crystal  case  theory  remark  C-C distance in the transition state (breaking bond) [Å]  magnitude of the transition state's imaginary frequency (rigid slab) [cm-1]  net Bader charge on the adsorbate in the transition state [e]  zero-point correction to the forward barrier [eV]
reaction CHC* → CH* + C* on Al/Sc-terminated Al3Sc(111) precovered with 13.8 Al per nm²  simulation cell of 1.16 nm² in the surface plane  rev-vdW-DF2  the barrier may be too high, as the path starts above the reactants' lowest state  2.05  372  -4.08  -0.08
the reaction CCCCC* → CCC* + C2* on Al/Ni-terminated NiAl(110)  -  rev-vdW-DF2  -  2.00  457  -3.60  -0.02